Calculated properties

HSE06-D3(BJ)//r²SCAN+rVV10 predicts that methoxo(methyl)bis(methylcyclopentadienyl)hafnium adsorbed on m-ZrO2(-111) hydroxylated with 4.5 bridging OH nm⁻² (1.33 nm² supercell) (remark: not checked against measurements; includes a rearrangement of the surface) has an energy of molecular adsorption, with negative values meaning bound of -1.91 eV.

DFT-r2SCAN gives B-doped Σ3 (111)[1-10] symmetric tilt grain boundary of fcc Cu (one impurity atom per 0.66 nm²) (remark: this method missed its lab check) an E_seg at the most stable segregation site, relative to an interstitial site in bulk Cu (negative if bound) of 0.01 eV.

B2GP-PLYP-D3(BJ)//ωB97X-D3(BJ) predicts that the gas-phase dissociative electron attachment e⁻ + GaH(PH3) → Ga(PH3)⁻ + H (remark: not checked against measurements) has a thermochemical onset at 0 K of 2.47 eV.

DFT-r2SCAN gives cation–anion codoped Pca2₁ ZrO2 (Al on 3.12% of cation sites, F on 1.56% of anion sites) (σ = 0, Zr31AlO63F SQS (one configuration), monodomain, direction 1 = longest axis, direction 3 = +P defined from the fluorite structure) (remark: not checked against measurements) an elastic tensor component C11 of 327 GPa, an elastic tensor component C22 of 380 GPa, an elastic tensor component C33 of 379 GPa, an elastic tensor component C23 of 127 GPa, an elastic tensor component C13 of 95 GPa and an elastic tensor component C12 of 125 GPa.

rev-vdW-DF2//r²SCAN+rVV10 predicts that the etch step *WOF + *F → WOF2(g) (the W is an adatom, and takes F from the terrace) on W(110) with 0.9 F/nm² on the terrace (1.13 nm² surface cell) (remark: not checked against measurements) has a surface reaction energy before product desorption of 0.82 eV and a ΔE_rxn with the product adsorbed in its lowest-energy form found of 0.33 eV.

optB88-vdW//rev-vdW-DF2 predicts that H2 on F/Ir(111) at an F precoverage of 13.6 atoms/nm² (surface cell area 1.03 nm²) (remark: the same calculation in rev-vdW-DF2 missed its lab check on clean surfaces) has an adsorption energy E_ads (negative = bound) of -0.78 eV.

DD-RSH-CAM predicts that Zn incorporated on the Al sublattice in 2H-AlN (remark: a lower state may be missing; this method missed its lab check on levels) has a 300 K emission peak width (FWHM) for capture of a CBM electron by the 0 charge state of 0.62 eV.

DFT-HSE06 predicts that an amorphous ZrO2 layer between Pt(111) electrodes (int. 2) (remark: one small model of the interface; run without spin; this method failed its lab check) has an oxide conduction band minimum relative to the Fermi level of 3.15 eV.